Calculated properties

According to TASK, an O vacancy near the interface of HfSiO4 on Si(001) (2.9 Å into the amorphous HfSiO4 from interface 2, the lower (001) face of Si against HfSiO4, at a site bonded to 3 Hf) (remark: one site in one model; includes a wider rearrangement of the stack; the carrier is trapped on other atoms nearby; not converged with the cell's size; a lower structure may be missing; the same calculation in HSE06 missed its lab check) has an effective correlation energy U (negative for negative-U behavior), charge state +1 of -1.28 eV.
According to HSE06, an interstitial O2 molecule in amorphous In-Ga oxide (In:Ga = 3:1) (at a site beside a void where it rests at charge 0 as a triplet O2 molecule, with O bonded to no metal, and O bonded to no metal) (remark: a learned potential made the glass; not checked against measurements, and a related check on crystals missed; one site in one model) has an effective U parameter (correlation energy) of 0.23 eV.
According to TASK, a single aluminum vacancy near the interface of fully strained Al$_{0.25}$Ga$_{0.75}$N on (0001)-oriented GaN (3.5 Å inside Al$_{0.25}$Ga$_{0.75}$N, measured from interface 2 with the N-polar (000$\bar{1}$) face of GaN, bonded to 4 N) (remark: one site in one model; the same calculation in HSE06 missed its lab check) has an effective correlation energy U (negative for negative-U behavior), charge state -1 of 0.40 eV and an effective correlation energy U (negative for negative-U behavior), charge state -2 of 0.40 eV.
At the TASK level, interstitial O near the interface of HfO2 on Ge(001) (1.1 Å into the Ge from interface 1, the upper (001) face of Ge against HfO2, bonded to 2 Ge at charge +2, bonded to 1 Ge + 1 Hf at charge -2) (remark: one site in one model; includes a wider rearrangement of the stack; not converged with the cell's size; the same calculation in HSE06 missed its lab check) shows an effective correlation energy U (negative for negative-U behavior), charge state +1 of -1.28 eV.
According to HISS, a near-interface V_C at Al$_{2}$O$_{3}$/4H-SiC(0001) (site bound to 4 Si in 4H-SiC, 1.4 Å from interface 1, where its (0001) silicon face meets Al$_{2}$O$_{3}$) (remark: one site in one model; the defect moves or rebonds away from this site; the same calculation in HSE06 missed its lab check) has an effective correlation energy U (negative for negative-U behavior), charge state +1 of -0.11 eV and an effective correlation energy U (negative for negative-U behavior), charge state 0 of 1.22 eV.
According to HSE06+D3(BJ), the H interstitial near the amorphous HfO$_{2}$/monolayer WS$_{2}$ interface (monolayer WS$_{2}$, 0.4 Å from interface 2, O CN = 1 at q = +1, Hf CN = 1 at q = -1) (remark: one site in one model; this method missed its lab check) has an effective correlation energy U (negative for negative-U behavior), charge state 0 of -3.07 eV.
At the HSE06 (relaxed in HSE06) level, O interstitial in amorphous In-Ga-O (In:Ga = 1:5) (where at net charge 0 the defect is a peroxide dumbbell, its two O ends bound to Ga at 1.97/2.01 Å and 1.92/2.02 Å respectively) (remark: a learned potential made the glass; not checked against measurements, and a related check on crystals missed; one site in one model; includes a lasting rearrangement of the glass; a lower form of another sort isn't counted) shows an effective U parameter (correlation energy) of -1.53 eV.
According to r²SCAN, N on Si's site near the interface of SiO2 on Si(001) (1.5 Å into the Si from interface 2, at a site bonded to 2 O + 2 Si) (remark: one site in one model; a nearby site is lower; a lower state of another sort isn't counted; includes a wider rearrangement of the stack; its rebonding leaves an atom further out short of a bond; the same calculation in HSE06 missed its lab check) has an effective correlation energy U (negative for negative-U behavior), charge state 0 of 0.46 eV, an effective correlation energy U (negative for negative-U behavior), charge state -1 of 3.33 eV and an effective correlation energy U (negative for negative-U behavior), charge state -2 of -2.36 eV.
At the HISS level, extra In atom at an interstitial site near the amorphous HfO$_{2}$/amorphous In$_{3}$GaZn$_{2}$O$_{8}$ interface (5.3 Å into the amorphous HfO2 from interface 1, bonded to 6 O at charge +3, bonded to 1 Hf + 4 O at charge +1) (remark: one site in one model; includes a wider rearrangement of the stack; the defect moves or rebonds away from this site; not converged with the cell's size; its depth differs with its charge; the same calculation in HSE06 missed its lab check) shows an effective correlation energy U (negative for negative-U behavior), charge state +2 of -0.62 eV.
At the r²SCAN level, N on O's site near the interface of monoclinic HfO2(001) on amorphous SiO2 (0.5 Å into the monoclinic HfO2 from interface 2, at a site bonded to 2 Hf + 1 Si) (remark: one site in one model; involves a charge at which the stack's own anions bond to each other; the same calculation in HSE06 missed its lab check) shows an effective correlation energy U (negative for negative-U behavior), charge state +1 of -0.19 eV and an effective correlation energy U (negative for negative-U behavior), charge state 0 of 1.35 eV.
At the r²SCAN level, substitutional N on an O site near the amorphous Al$_{2}$O$_{3}$/amorphous InGaZn$_{4}$O$_{7}$ interface (site in the amorphous Al$_{2}$O$_{3}$ film, 5.2 Å off interface 1, CN = 3 (Al)) (remark: one site in one model; the same calculation in HSE06 missed its lab check) shows an effective correlation energy U (negative for negative-U behavior), charge state 0 of 0.20 eV.
At the TASK level, interstitial hydrogen close to the interface between pseudomorphic Al$_{0.25}$Ga$_{0.75}$As and GaAs(001) (2.8 Å into the Al0.25Ga0.75As from interface 1, bonded to 1 As + 1 Ga at charge +1, bonded to 1 Al at charge -1) (remark: one site in one model; its depth differs with its charge; the same calculation in HSE06 missed its lab check) shows an effective correlation energy U (negative for negative-U behavior), charge state 0 of -1.14 eV.
At the TASK level, interstitial O near the SiO$_{2}$/4H-SiC interfaces on both polar faces (0.7 Å into the amorphous SiO2 from interface 1, the Si face, (0001), of 4H-SiC against SiO2, bonded to 1 C + 1 Si at charge +2, bonded to 1 Si at charge -2) (remark: one site in one model; the same calculation in HSE06 missed its lab check) shows an effective correlation energy U (negative for negative-U behavior), charge state +1 of -0.10 eV, an effective correlation energy U (negative for negative-U behavior), charge state 0 of 3.11 eV and an effective correlation energy U (negative for negative-U behavior), charge state -1 of -0.22 eV.
According to HSE06, near-interface oxygen vacancy in a-La$_{2}$O$_{3}$/a-SiO$_{2}$ (site in the amorphous La$_{2}$O$_{3}$ film, 2.9 Å off interface 2, CN = 4 (La)) (remark: one site in one model; includes a wider rearrangement of the stack; the carrier is trapped on other atoms nearby; not converged with the cell's size; a lower structure may be missing; this method missed its lab check) has an effective correlation energy U (negative for negative-U behavior), charge state +1 of 0.50 eV.
According to HSE06, interstitial H near the SiO$_{2}$/Si$_{0.5}$Ge$_{0.5}$(001) interface, with the Si$_{0.5}$Ge$_{0.5}$ strained to Si (4.0 Å into the Si$_{0.5}$Ge$_{0.5}$ from interface 2, 2 Si neighbours at charge +1, 1 Si at charge -1) (remark: one site in one model; its depth differs with its charge; this method missed its lab check) has an effective correlation energy U (negative for negative-U behavior), charge state 0 of -0.48 eV.
According to HSE06 (relaxed in HSE06), amorphous gallium zinc oxide (1:2 Ga:Zn) with one O replaced by N (O site, original bond lengths 1.77 Å (Ga), 1.90 Å (Zn), 1.96 Å (Zn)) (remark: a learned potential made the glass; not checked against measurements, and a related check on crystals missed; one site in one model) has an effective U parameter (correlation energy) of 0.11 eV.
At the TASK level, an N vacancy near the interface of Si3N4 on Si(111) (5.4 Å into the amorphous Si3N4 from interface 1, at a site bonded to 3 Si) (remark: one site in one model; the defect moves or rebonds away from this site; the same calculation in HSE06 missed its lab check) shows an effective correlation energy U (negative for negative-U behavior), charge state 0 of -1.86 eV.
At the HISS level, an Al vacancy near the interface of SiO2 on the polar faces of Al0.25Ga0.75N (3.9 Å into the Al0.25Ga0.75N from interface 2, the N face, (000-1), of Al0.25Ga0.75N against SiO2, at a site bonded to 4 N) (remark: one site in one model; the defect moves or rebonds away from this site; not converged with the cell's size; a broken-symmetry spin state; the same calculation in HSE06 missed its lab check) shows an effective correlation energy U (negative for negative-U behavior), charge state +2 of -0.57 eV and an effective correlation energy U (negative for negative-U behavior), charge state +1 of 0.31 eV.
At the HISS level, N on O's site near the interface of amorphous SiO2 on amorphous InGaZnO4 (1.3 Å into the amorphous SiO2 from interface 1, at a site bonded to 2 Si + 1 Zn) (remark: one site in one model; the same calculation in HSE06 missed its lab check) shows an effective correlation energy U (negative for negative-U behavior), charge state 0 of 1.12 eV.
At the HISS level, nitrogen vacancy (V_N) in the vicinity of the SiO$_{2}$/GaN(1$\bar{1}$00) interface (depth 1.7 Å in GaN from interface 1, 4 Ga nearest neighbours) (remark: one site in one model; the defect moves or rebonds away from this site; includes a wider rearrangement of the stack; its rebonding leaves an atom further out short of a bond; the same calculation in HSE06 missed its lab check) shows an effective correlation energy U (negative for negative-U behavior), charge state +2 of 0.09 eV.
At the HISS level, a Ge vacancy near the interface of GeO2 on Ge(001) (3.5 Å into the Ge from interface 1, at a site bonded to 4 Ge) (remark: one site in one model; not converged with the cell's size; the same calculation in HSE06 missed its lab check) shows an effective correlation energy U (negative for negative-U behavior), charge state -3 of 0.34 eV.
At the HISS level, interstitial H near the interface of amorphous Al2O3 on monolayer MoS2 (5.7 Å into the amorphous Al2O3 from interface 2, bonded to 1 O at charge +1, bonded to 2 Al at charge -1) (remark: one site in one model; its depth differs with its charge; the same calculation in HSE06 missed its lab check) shows an effective correlation energy U (negative for negative-U behavior), charge state 0 of -4.39 eV.
At the HSE06 level, N on Si's site near the interface of pseudomorphic Si0.75Ge0.25 on Si(001) (depth 2.4 Å in Si$_{0.75}$Ge$_{0.25}$ from interface 1, 4 Si nearest neighbours) (remark: one site in one model; this method missed its lab check) shows an effective correlation energy U (negative for negative-U behavior), charge state 0 of 0.43 eV.
According to HSE06, near-interface oxygen vacancy in a-HfO$_{2}$/a-Al$_{2}$O$_{3}$ (site in the amorphous Al$_{2}$O$_{3}$ film, 5.0 Å off interface 1, CN = 3 (Al)) (remark: one site in one model; includes a wider rearrangement of the stack; a lower state of another sort isn't counted; not converged with the cell's size; an unsure charge correction; a lower structure may be missing; this method missed its lab check) has an effective correlation energy U (negative for negative-U behavior), charge state +1 of -0.60 eV.
According to HISS, amorphous Ga-Zn-O (Ga:Zn = 2:1) containing one interstitial O$_{2}$ molecule (void-adjacent site where it sits as triplet O$_{2}$ in charge state 0, neither O bonded to a metal) (remark: a learned potential made the glass; not checked against measurements, and a related check on crystals missed; one site in one model) has an effective U parameter (correlation energy) of -0.18 eV.
At the TASK level, the H interstitial at Si$_{3}$N$_{4}$/polar Al$_{0.25}$Ga$_{0.75}$N interfaces (in amorphous Si$_{3}$N$_{4}$, 0.1 Å from interface 2 with N-face Al$_{0.25}$Ga$_{0.75}$N(000$\bar{1}$), bonded to 1 N in charge state +1 and to 1 Si in charge state -1) (remark: one site in one model; the H stays a proton, with its electrons on the stack's own atoms; the same calculation in HSE06 missed its lab check) shows an effective correlation energy U (negative for negative-U behavior), charge state 0 of -1.53 eV.
At the r²SCAN level, a near-interface Ge vacancy in Al$_{2}$O$_{3}$/Ge(001) (Ge region, 4.7 Å from its upper (001) boundary with Al$_{2}$O$_{3}$ (interface no. 1), 4 Ge in the site's first coordination shell) (remark: one site in one model; includes a wider rearrangement of the stack; not converged with the cell's size; the same calculation in HSE06 missed its lab check) shows an effective correlation energy U (negative for negative-U behavior), charge state -3 of 0.28 eV.
At the r²SCAN level, interstitial H near the SiO$_{2}$/Si$_{0.75}$Ge$_{0.25}$(110) interface, with the Si$_{0.75}$Ge$_{0.25}$ strained to Si (9.4 Å into Si$_{0.75}$Ge$_{0.25}$ from interface 2, bonded to 1 Ge + 1 Si at charge +1 and to 1 Si at charge -1) (remark: one site in one model; includes a wider rearrangement of the stack; its depth differs with its charge; the same calculation in HSE06 missed its lab check) shows an effective correlation energy U (negative for negative-U behavior), charge state 0 of -0.27 eV.
According to r²SCAN, interstitial O near the interface of amorphous Al2O3 on amorphous In3GaZn2O8 (1.3 Å into the amorphous Al2O3 from interface 1, bonded to 2 O at charge +2, bonded to 3 Al at charge -2) (remark: one site in one model; includes a wider rearrangement of the stack; the defect moves or rebonds away from this site; not converged with the cell's size; its depth differs with its charge; the same calculation in HSE06 missed its lab check) has an effective correlation energy U (negative for negative-U behavior), charge state 0 of 0.56 eV and an effective correlation energy U (negative for negative-U behavior), charge state -1 of -0.34 eV.
According to r²SCAN, V_O near the m-ZrO$_{2}$(001)/a-SiO$_{2}$ interface (site in the amorphous SiO$_{2}$ film, 6.2 Å off interface 2, CN = 2 (Si)) (remark: one site in one model; includes a wider rearrangement of the stack; not converged with the cell's size; the same calculation in HSE06 missed its lab check) has an effective correlation energy U (negative for negative-U behavior), charge state +1 of -0.87 eV.
At the TASK level, interstitial H near the interface of ZrO$_{2}$/SiO$_{2}$ on Si(001) (2.4 Angstrom into the amorphous ZrO$_{2}$ layer from interface 2, the first SiO$_{2}$–ZrO$_{2}$ interface, bonded to 1 O at charge +1, to 2 Zr at charge -1) (remark: one site in one model; the H stays a proton, with its electrons on the stack's own atoms; not converged with the cell's size; the same calculation in HSE06 missed its lab check) shows an effective correlation energy U (negative for negative-U behavior), charge state 0 of -1.34 eV.
According to HSE06, interstitial O in amorphous In-Ga-Zn oxide (In:Ga:Zn = 3:2:1) (at a site where it rests at charge 0 as a peroxide ion, with O bonded to In at 2.11 Å, In at 2.34 Å, In at 2.56 Å, and O bonded to In at 2.17 Å, In at 2.26 Å, In at 2.31 Å) (remark: a learned potential made the glass; not checked against measurements, and a related check on crystals missed; a single hole may be bound too weakly; one site in one model; a lower form exists; includes a lasting rearrangement of the glass) has an effective U parameter (correlation energy) of -0.46 eV.